DFT results

Ag₄Au₅Zn (P2/m, monoclinic) | DFT-r2SCAN | mean distance between the zinc site and the 12 closest atoms 2.832 angstrom